At the r2SCAN level, Sn3Y5Ge [P6_3/mcm] shows a wavelength at the reflectance minimum of 400 nm and a minimum reflectance of the dip of 38 %. According to r2SCAN, CoCr3Ti2 [R-3m] has a real permittivity ε′ at 633 nm of 1.2 and an Im(ε) at 633 nm of 33. According to r2SCAN, AgRhSr3 [P2_1/c] has a resistivity–mean free path product along the worst axis of 51.6 ×10⁻¹⁶ Ω m². According to r2SCAN, Sc6C2PSe3 [C2/m] has a 400–700 nm absorption cross section per volume of a sphere in water in the small-particle limit of 10 μm²/μm³ and a 700–1350 nm absorption cross section per volume of a sphere in water in the small-particle limit of 2.4 μm²/μm³. At the r2SCAN level, CuPtRhMg3Y3 [P-6] shows a minimum Mg–Cu interatomic distance of 2.68 angstrom, a minimum Mg–Pt interatomic distance of 2.86 angstrom, a minimum Mg–Rh interatomic distance of 2.87 angstrom and a minimum Y–Rh interatomic distance of 2.95 angstrom. According to r2SCAN shifted to the HSE06 gap, Ag2BiF5 [Pnma] has an energy at which direct absorption first reaches 1 per micrometre of 4.96 eV, a calculated onset energy in excess of the band gap Eg of 0.41 eV, an energy at which direct absorption first reaches 10 per micrometre of 5.30 eV, a direct optical absorption coefficient α at λ = 589 nm of 0.00 per μm and an ideal solar cell efficiency for a 0.5 μm thick absorber with direct absorption only of 0.0 %. At the r2SCAN level, Sn8Ag3Ba3 [C2/m] shows a mean atomic volume of 28.7 Å³/atom. According to HSE06, SrK4P2S8 [Ibam] has a calculated bandgap of 4.04 eV. At the r2SCAN+rVV10 shifted to the HSE06 gap level, C28H20Fe2N4O20Sr [P-1] shows a long-wavelength index of refraction of 1.73, an electronic contribution to the dielectric constant of 3.00, a refractive index n (λ = 589 nm) of 1.77, an optical birefringence (λ → ∞) of 0.190, an optical birefringence at 589 nm of 0.203 and an Abbe coefficient of 27. According to r2SCAN, YSc2Ru [Immm] has a lightness in the CIE L*a*b* color space of 75, a CIELAB a* of -4, a CIE 1976 b* coordinate of -1 and a chroma in the CIE L*a*b* colour space of 4. At the r2SCAN level, YMoSi [Pnma] shows an elastic stiffness constant C11 of 230 GPa, an elastic stiffness constant C12 of 105 GPa, an elastic stiffness constant C13 of 63.4 GPa, an elastic stiffness constant C22 of 165 GPa, an elastic stiffness constant C23 of 79.7 GPa and an elastic stiffness constant C33 of 219 GPa. According to r2SCAN, RuLaSi2 [P2_1/m] has an electron occupation of the 5d subshell per lanthanum atom of 2.3, a barycentre of the filled part of the La 5d band referenced to the Fermi energy of -2.62 eV, an electron occupation of the 4f subshell per lanthanum atom of 0.2, a barycentre of the filled part of the La 4f band referenced to the Fermi energy of -1.88 eV, an electron occupation of the 4d subshell per ruthenium atom of 7.5 and a barycentre of the filled part of the Ru 4d band referenced to the Fermi energy of -2.66 eV. According to r2SCAN, SrZn2AlGe [I4mm] has a mean atomic volume of 20.4 Å³/atom. According to r2SCAN, Mg2Ca13 [P-1] has a mass density of 1.57 g/cm3. At the r2SCAN+U+rVV10 level, CrHBr4 [C2/c] shows a Cr atomic magnetic moment μ(Cr) of 2.90 μB. According to r2SCAN, Y2CH2 [P-3m1] has an ε″ (interband, 3 eV) of 3.5 and an ε″ (interband, 5 eV) of 6.8.